First-principles data

crystal; system; method; remark; log₁₀(r(TiN(100))/r(SiO2)), T = 250 °C; log₁₀(r(TiN(100))/r(SiO2)), T = 400 °C; log₁₀(r(TiN(100))/r(SiO2)), T = 550 °C
bare TiN(100) surface versus an amorphous SiO2 surface with 4.1 OH per nm²; "initial uptake of MoOF4 after the inhibitor acetylacetone (enol) (100 Pa; a layer with a one-molecule gap in each cell wherever it stays), precursor supplied at 10 Pa"; transition-state theory on r2SCAN+rVV10 (no better than guessing on published processes); "this method missed its lab check on sticking probabilities; first steps on ideal surfaces, not a film's selectivity; one patch of a glass that a learned potential made; the slab has a lower form; this approach missed its lab check on selectivity; uptake on TiN(100) may be too high"; 0.0; 0.5; 1.1